[r2SCAN] Li₄Yb(BO₃)₂ (Pnnm): mean Bader charge (Li) = 0.89 e, mean Bader charge (Yb) = 1.67 e, mean Bader charge (B) = 2.39 e, mean Bader charge (O) = -1.67 e
[r2SCAN] Hf3RhPd2Al3 (P-62m): mean Bader charge (Hf) = 1.63 e, mean Bader charge (Rh) = -3.68 e, mean Bader charge (Pd) = -2.75 e, mean Bader charge (Al) = 1.43 e
[r2SCAN] Nb₂VW₈ (C2/m): mean Bader charge (Nb) = 0.63 e, mean Bader charge (V) = 0.84 e, mean Bader charge (W) = -0.26 e
[r2SCAN+rVV10] C4H10Al3FNO13P3 (P-1): mean Bader charge (F) = -0.90 e
[r2SCAN] Pd₆Ge₂Si (P-62m): mean Bader charge (Pd) = -0.28 e, mean Bader charge (Ge) = 0.41 e, mean Bader charge (Si) = 0.87 e
[r2SCAN] FeNi₁₂Zn₃ (P4/mmm): mean Bader charge (Fe) = 0.53 e, mean Bader charge (Ni) = -0.12 e, mean Bader charge (Zn) = 0.31 e
[r2SCAN] Sc₂HfN₂ (R-3m): mean Bader charge (Sc) = 1.07 e, mean Bader charge (Hf) = 2.06 e, mean Bader charge (N) = -2.02 e
[r2SCAN+rVV10] TeS (P1): mean Bader charge (Te) = 0.39 e, mean Bader charge (S) = -0.39 e
[r2SCAN] Li₂Y₂Ge₃ (Cmcm): mean Bader charge (Li) = 0.83 e, mean Bader charge (Y) = 1.61 e, mean Bader charge (Ge) = -1.63 e
[r2SCAN] Y₂Pt₃GaSi₄ (P-4m2): mean Bader charge (Y) = 1.78 e, mean Bader charge (Pt) = -2.13 e, mean Bader charge (Ga) = 0.13 e, mean Bader charge (Si) = 0.68 e
[r2SCAN] MoRuSi (Pnma): mean Bader charge (Mo) = 0.76 e, mean Bader charge (Ru) = -0.99 e, mean Bader charge (Si) = 0.23 e
[r2SCAN] Sc₂RhGa₅ (I4/mmm): mean Bader charge (Sc) = 1.46 e, mean Bader charge (Rh) = -1.04 e, mean Bader charge (Ga) = -0.38 e
[r2SCAN+rVV10] BaBiAlSe₄ (P2₁/m): mean Bader charge (Ba) = 1.49 e, mean Bader charge (Bi) = 1.22 e, mean Bader charge (Al) = 2.25 e, mean Bader charge (Se) = -1.24 e
[r2SCAN] Sr2CaZn6 (P6/mmm): mean Bader charge (Sr) = 1.34 e, mean Bader charge (Ca) = 1.40 e, mean Bader charge (Zn) = -0.68 e
[r2SCAN+rVV10] RbCrP₂Se₂S₅ (C2): mean Bader charge (Rb) = 0.86 e, mean Bader charge (Cr) = 1.37 e, mean Bader charge (P) = 1.29 e, mean Bader charge (Se) = -0.46 e, mean Bader charge (S) = -0.78 e
[r2SCAN+U] CaNi₂O(PO₄)₂ (Pnma): mean Bader charge (Ca) = 1.67 e, mean Bader charge (Ni) = 1.53 e, mean Bader charge (P) = 3.88 e, mean Bader charge (O) = -1.39 e
[r2SCAN+rVV10] C13H17N3O4 (P-1): mean Bader charge (C) = 0.32 e, mean Bader charge (H) = 0.08 e, mean Bader charge (O) = -0.85 e, mean Bader charge (N) = -0.71 e
[r2SCAN] Hf₃TaV₈ (P3m1): mean Bader charge (Hf) = 1.02 e, mean Bader charge (Ta) = -0.09 e, mean Bader charge (V) = -0.37 e
[r2SCAN] CaHf(AsO₄)₂ (C2/m): mean Bader charge (Ca) = 1.68 e, mean Bader charge (Hf) = 2.81 e, mean Bader charge (As) = 2.87 e, mean Bader charge (O) = -1.28 e
[r2SCAN] vanthoffite Na₆Mg(SO₄)₄: mean Bader charge (Na) = 0.90 e, mean Bader charge (Mg) = 1.80 e, mean Bader charge (S) = 4.09 e, mean Bader charge (O) = -1.47 e
[r2SCAN] ScRhZn (Cmcm): mean Bader charge (Sc) = 1.57 e, mean Bader charge (Rh) = -1.52 e, mean Bader charge (Zn) = -0.05 e
[r2SCAN] Mg₂Pd₃P (R-3m): mean Bader charge (Mg) = 1.59 e, mean Bader charge (Pd) = -0.91 e, mean Bader charge (P) = -0.44 e
[r2SCAN+rVV10] Ni₅GeTe₂ (I4/mmm): mean Bader charge (Ni) = -0.03 e, mean Bader charge (Ge) = 0.20 e, mean Bader charge (Te) = -0.04 e
[r2SCAN+U] RbFe₃P₃O₈F₆ (C2/c): mean Bader charge (Rb) = 0.93 e, mean Bader charge (Fe) = 1.58 e, mean Bader charge (P) = 3.90 e, mean Bader charge (O) = -1.55 e, mean Bader charge (F) = -0.83 e
[r2SCAN+rVV10] InBi (indium monobismuthide) (P6₃/m): mean Bader charge (In) = 0.09 e, mean Bader charge (Bi) = -0.09 e
[r2SCAN+rVV10] C₄H₁₁N₉O₈ (P-1): mean Bader charge (C) = 1.34 e, mean Bader charge (H) = 0.62 e, mean Bader charge (O) = -0.88 e, mean Bader charge (N) = -0.58 e
[r2SCAN] AuGa (Cmcm): mean Bader charge (Au) = -0.65 e, mean Bader charge (Ga) = 0.65 e
[r2SCAN] SbP5O14 (Pnma): mean Bader charge (Sb) = 2.32 e, mean Bader charge (P) = 3.87 e, mean Bader charge (O) = -1.55 e
[r2SCAN] CrRuRh₄ (C2/m): mean Bader charge (Cr) = 1.00 e, mean Bader charge (Ru) = 0.05 e, mean Bader charge (Rh) = -0.26 e
[r2SCAN] Ti₆TaIn₃ (P2₁/m): mean Bader charge (Ti) = 0.79 e, mean Bader charge (Ta) = -1.27 e, mean Bader charge (In) = -1.15 e
[r2SCAN] DyPd2Si2 (I4/mmm): mean Bader charge (Dy) = 1.68 e, mean Bader charge (Pd) = -0.83 e, mean Bader charge (Si) = -0.01 e
[r2SCAN+U] Co2FeSnO6 (R3): mean Bader charge (Co) = 1.47 e, mean Bader charge (Fe) = 1.95 e, mean Bader charge (Sn) = 2.53 e, mean Bader charge (O) = -1.24 e